We ran DFT-r2SCAN on monoclinic Ca₄DyO₁₀B₃ in #8 and found that its energy of formation is -3.24 eV per atom.